First-principles data

According to HSE06, B on Si's site next to vanadium (V, which isn't a vacancy) on Si's site in 4H-SiC (space group P63mc) (in its lowest form at each charge) (remark: not checked against measurements) has a ΔE_form at ε_vol = -1.5% (hydrostatic), q = -1, E_F at VBM of -62 meV, a ΔE_form at ε_vol = +1.5% (hydrostatic), q = -1, E_F at VBM of 58 meV, a ΔE_form (-2% biaxial strain, (001) plane, q = -1, E_F at VBM) of -216 meV, a ΔE_form (+2% biaxial strain, (001) plane, q = -1, E_F at VBM) of -41 meV, a formation energy at -1% strain under [100] uniaxial stress relative to the unstrained crystal, charge state -1, energetically most favourable orientation, Fermi level at the valence band maximum of -105 meV and a formation energy at +1% strain under [100] uniaxial stress relative to the unstrained crystal, charge state -1, energetically most favourable orientation, Fermi level at the valence band maximum of -34 meV.

At the HSE06 level, Mn replacing Ga next to As replacing N in GaN (lowest-energy configuration for each charge state) (remark: not checked against measurements) shows a ΔE_form at ε_vol = -1.5% (hydrostatic), q = +1, E_F at VBM of 288 meV, a ΔE_form at ε_vol = +1.5% (hydrostatic), q = +1, E_F at VBM of -281 meV, a ΔE_form (-2% biaxial strain, (001) plane, q = +1, E_F at VBM) of 796 meV, a ΔE_form (+2% biaxial strain, (001) plane, q = +1, E_F at VBM) of -630 meV, a formation energy at -1% strain under [100] uniaxial stress relative to the unstrained crystal, charge state +1, energetically most favourable orientation, Fermi level at the valence band maximum of 130 meV and a formation energy at +1% strain under [100] uniaxial stress relative to the unstrained crystal, charge state +1, energetically most favourable orientation, Fermi level at the valence band maximum of -144 meV.

According to HSE06, vanadium replacing Si in sinoite (Si2N2O) (lowest-energy configuration for each charge state) (remark: the supercell may bias an open shell's anisotropy; not checked against measurements) has a ΔE_form at ε_vol = -1.5% (hydrostatic), q = -1, E_F at VBM of 158 meV, a ΔE_form at ε_vol = +1.5% (hydrostatic), q = -1, E_F at VBM of -166 meV, a ΔE_form (-2% biaxial strain, (001) plane, q = -1, E_F at VBM) of 380 meV, a ΔE_form (+2% biaxial strain, (001) plane, q = -1, E_F at VBM) of -455 meV, a change in defect formation energy at -1% strain under uniaxial stress along [100], charge state -1, Fermi level at the VBM of 109 meV and a change in defect formation energy at +1% strain under uniaxial stress along [100], charge state -1, Fermi level at the VBM of -120 meV.

At the HSE06 level, N replacing O next to Al replacing La in hexagonal La2O3 (lowest-energy configuration for each charge state) (remark: not checked against measurements) shows a ΔE_form at ε_vol = -1.5% (hydrostatic), q = -1, E_F at VBM of -22 meV, a ΔE_form at ε_vol = +1.5% (hydrostatic), q = -1, E_F at VBM of -4 meV, a ΔE_form (-2% biaxial strain, (001) plane, q = -1, E_F at VBM) of -421 meV, a ΔE_form (+2% biaxial strain, (001) plane, q = -1, E_F at VBM) of 151 meV, a formation energy at -1% strain under [100] uniaxial stress relative to the unstrained crystal, charge state -1, energetically most favourable orientation, Fermi level at the valence band maximum of -64 meV and a formation energy at +1% strain under [100] uniaxial stress relative to the unstrained crystal, charge state -1, energetically most favourable orientation, Fermi level at the valence band maximum of 3 meV.

According to HSE06, W replacing Hf next to Sr replacing Hf in monoclinic HfO2 (lowest-energy configuration for each charge state) (remark: the supercell may bias an open shell's anisotropy; not checked against measurements) has a ΔE_form at ε_vol = -1.5% (hydrostatic), q = -2, E_F at VBM of 245 meV, a ΔE_form at ε_vol = +1.5% (hydrostatic), q = -2, E_F at VBM of -219 meV, a ΔE_form (-2% biaxial strain, (001) plane, q = -2, E_F at VBM) of 537 meV, a ΔE_form (+2% biaxial strain, (001) plane, q = -2, E_F at VBM) of -495 meV, a change in defect formation energy at -1% strain under uniaxial stress along [100], charge state -2, Fermi level at the VBM of 148 meV and a change in defect formation energy at +1% strain under uniaxial stress along [100], charge state -2, Fermi level at the VBM of -152 meV.

At the HSE06 level, Ir replacing Sn in rutile SnO2 (space group P4_2/mnm) (lowest-energy configuration for each charge state) (remark: the supercell may bias an open shell's anisotropy; not checked against measurements) shows a change in defect formation energy at -1.5% volumetric strain under hydrostatic deformation, charge state 0 of -80 meV, a change in defect formation energy at +1.5% volumetric strain under hydrostatic deformation, charge state 0 of 78 meV, a change in defect formation energy at -2% biaxial strain in the (001) plane for charge state 0 of -176 meV, a change in defect formation energy at +2% biaxial strain in the (001) plane for charge state 0 of 171 meV, a ΔE_f (q = 0) at -1% strain under uniaxial stress along [100] of -18 meV and a ΔE_f (q = 0) at +1% strain under uniaxial stress along [100] of 18 meV.

At the HSE06 level, Zr replacing In next to N replacing O in cubic In2O3 (lowest-energy configuration for each charge state) (remark: the pair may not be bound; not checked against measurements) shows a ΔE_form at ε_vol = -1.5% (hydrostatic), q = +2, E_F at VBM of 69 meV, a ΔE_form at ε_vol = +1.5% (hydrostatic), q = +2, E_F at VBM of -68 meV, a ΔE_f at -2% biaxial strain in the (001) plane, lowest-energy defect orientation, q = +2, E_F = E_VBM of -12 meV, a ΔE_f at +2% biaxial strain in the (001) plane, lowest-energy defect orientation, q = +2, E_F = E_VBM of -160 meV, a formation energy at -1% strain under [110] uniaxial stress relative to the unstrained crystal, charge state +2, energetically most favourable orientation, Fermi level at the valence band maximum of -27 meV and a formation energy at +1% strain under [110] uniaxial stress relative to the unstrained crystal, charge state +2, energetically most favourable orientation, Fermi level at the valence band maximum of -43 meV.

At the HSE06 level, Hf replacing Al next to Ca replacing Al in α-Al2O3 (space group R-3c) (lowest-energy configuration for each charge state) (remark: the supercell may bias an open shell's anisotropy; not checked against measurements) shows a ΔE_form at ε_vol = -1.5% (hydrostatic), q = -1, E_F at VBM of 598 meV, a ΔE_form at ε_vol = +1.5% (hydrostatic), q = -1, E_F at VBM of -582 meV, a ΔE_form (-2% biaxial strain, (001) plane, q = -1, E_F at VBM) of 1526 meV, a ΔE_form (+2% biaxial strain, (001) plane, q = -1, E_F at VBM) of -1680 meV, a formation energy at -1% strain under [100] uniaxial stress relative to the unstrained crystal, charge state -1, energetically most favourable orientation, Fermi level at the valence band maximum of 258 meV and a formation energy at +1% strain under [100] uniaxial stress relative to the unstrained crystal, charge state -1, energetically most favourable orientation, Fermi level at the valence band maximum of -302 meV.

At the HSE06 level, C on N's site next to Ge on Si's site in beta-Si3N4 (space group P63/m) (in its lowest form at each charge) (remark: not checked against measurements) shows a ΔE_form at ε_vol = -1.5% (hydrostatic), q = +1, E_F at VBM of 120 meV, a ΔE_form at ε_vol = +1.5% (hydrostatic), q = +1, E_F at VBM of -122 meV, a ΔE_form (-2% biaxial strain, (001) plane, q = +1, E_F at VBM) of 597 meV, a ΔE_form (+2% biaxial strain, (001) plane, q = +1, E_F at VBM) of -668 meV, a formation energy at -1% strain under [100] uniaxial stress relative to the unstrained crystal, charge state +1, energetically most favourable orientation, Fermi level at the valence band maximum of 80 meV and a formation energy at +1% strain under [100] uniaxial stress relative to the unstrained crystal, charge state +1, energetically most favourable orientation, Fermi level at the valence band maximum of -99 meV.

According to HSE06, a Ga vacancy next to Cd replacing Ga in GaP (lowest-energy configuration for each charge state) (remark: the pair may not be bound; not checked against measurements) has a ΔE_form at ε_vol = -1.5% (hydrostatic), q = -4, E_F at VBM of -26 meV, a ΔE_form at ε_vol = +1.5% (hydrostatic), q = -4, E_F at VBM of 5 meV, a ΔE_f at -2% biaxial strain in the (001) plane, lowest-energy defect orientation, q = -4, E_F = E_VBM of -426 meV, a ΔE_f at +2% biaxial strain in the (001) plane, lowest-energy defect orientation, q = -4, E_F = E_VBM of -598 meV, a formation energy at -1% strain under [110] uniaxial stress relative to the unstrained crystal, charge state -4, energetically most favourable orientation, Fermi level at the valence band maximum of -262 meV and a formation energy at +1% strain under [110] uniaxial stress relative to the unstrained crystal, charge state -4, energetically most favourable orientation, Fermi level at the valence band maximum of -142 meV.

At the HSE06 level, O in an interstitial position next to a substitutional S impurity in Si (lowest-energy configuration for each charge state) shows a ΔE_form at ε_vol = -1.5% (hydrostatic), q = +2, E_F at VBM of 102 meV, a ΔE_form at ε_vol = +1.5% (hydrostatic), q = +2, E_F at VBM of -101 meV, a ΔE_f at -2% biaxial strain in the (001) plane, lowest-energy defect orientation, q = +2, E_F = E_VBM of 344 meV, a ΔE_f at +2% biaxial strain in the (001) plane, lowest-energy defect orientation, q = +2, E_F = E_VBM of 148 meV, a formation energy at -1% strain under [110] uniaxial stress relative to the unstrained crystal, charge state +2, energetically most favourable orientation, Fermi level at the valence band maximum of 135 meV and a formation energy at +1% strain under [110] uniaxial stress relative to the unstrained crystal, charge state +2, energetically most favourable orientation, Fermi level at the valence band maximum of -14 meV.

According to HSE06, a S-vacancy complex in Ge (lowest-energy configuration for each charge state) (remark: the spin is unsure) has a change in defect formation energy at -1.5% volumetric strain under hydrostatic deformation, charge state 0 of -115 meV, a change in defect formation energy at +1.5% volumetric strain under hydrostatic deformation, charge state 0 of 94 meV, a change in defect formation energy at -2% biaxial strain in the (001) plane, most favorable orientation, charge state 0 of -268 meV, a change in defect formation energy at +2% biaxial strain in the (001) plane, most favorable orientation, charge state 0 of 103 meV, a change in defect formation energy at -1% strain under uniaxial stress along [110] for charge state 0, most favorable orientation of -98 meV and a change in defect formation energy at +1% strain under uniaxial stress along [110] for charge state 0, most favorable orientation of -6 meV.

According to HSE06, C replacing N next to Be replacing Al in AlN (lowest-energy configuration for each charge state) (remark: the pair may not be bound; not checked against measurements) has a ΔE_form at ε_vol = -1.5% (hydrostatic), q = -2, E_F at VBM of 14 meV, a ΔE_form at ε_vol = +1.5% (hydrostatic), q = -2, E_F at VBM of -24 meV, a ΔE_form (-2% biaxial strain, (001) plane, q = -2, E_F at VBM) of 428 meV, a ΔE_form (+2% biaxial strain, (001) plane, q = -2, E_F at VBM) of -514 meV, a formation energy at -1% strain under [100] uniaxial stress relative to the unstrained crystal, charge state -2, energetically most favourable orientation, Fermi level at the valence band maximum of 85 meV and a formation energy at +1% strain under [100] uniaxial stress relative to the unstrained crystal, charge state -2, energetically most favourable orientation, Fermi level at the valence band maximum of -95 meV.

At the HSE06 level, Zr replacing Si next to Al replacing Si in alpha-quartz SiO2 (lowest-energy configuration for each charge state) (remark: the supercell may bias an open shell's anisotropy; not checked against measurements) shows a change in defect formation energy at -1.5% volumetric strain under hydrostatic deformation, charge state 0 of 79 meV, a change in defect formation energy at +1.5% volumetric strain under hydrostatic deformation, charge state 0 of -78 meV, a change in defect formation energy at -2% biaxial strain in the (001) plane for charge state 0 of 225 meV, a change in defect formation energy at +2% biaxial strain in the (001) plane for charge state 0 of -226 meV, a change in defect formation energy at -1% strain under uniaxial stress along [100] for charge state 0, most favorable orientation of 13 meV and a change in defect formation energy at +1% strain under uniaxial stress along [100] for charge state 0, most favorable orientation of -88 meV.

According to HSE06, Li replacing Zn next to Li replacing Zn in ZnO (lowest-energy configuration for each charge state) (remark: not checked against measurements) has a change in defect formation energy at -1.5% volumetric strain under hydrostatic deformation, charge state 0 of 26 meV, a change in defect formation energy at +1.5% volumetric strain under hydrostatic deformation, charge state 0 of -42 meV, a change in defect formation energy at -2% biaxial strain in the (001) plane for charge state 0 of -14 meV, a change in defect formation energy at +2% biaxial strain in the (001) plane for charge state 0 of -76 meV, a change in defect formation energy at -1% strain under uniaxial stress along [100] for charge state 0, most favorable orientation of -41 meV and a change in defect formation energy at +1% strain under uniaxial stress along [100] for charge state 0, most favorable orientation of -35 meV.

According to HSE06, Al replacing Zn next to Al replacing Zn in zinc-blende ZnS (lowest-energy configuration for each charge state) (remark: the pair may not be bound; not checked against measurements) has a ΔE_form at ε_vol = -1.5% (hydrostatic), q = +2, E_F at VBM of 45 meV, a ΔE_form at ε_vol = +1.5% (hydrostatic), q = +2, E_F at VBM of -43 meV, a ΔE_f at -2% biaxial strain in the (001) plane, lowest-energy defect orientation, q = +2, E_F = E_VBM of 155 meV, a ΔE_f at +2% biaxial strain in the (001) plane, lowest-energy defect orientation, q = +2, E_F = E_VBM of 136 meV, a formation energy at -1% strain under [110] uniaxial stress relative to the unstrained crystal, charge state +2, energetically most favourable orientation, Fermi level at the valence band maximum of 93 meV and a formation energy at +1% strain under [110] uniaxial stress relative to the unstrained crystal, charge state +2, energetically most favourable orientation, Fermi level at the valence band maximum of 37 meV.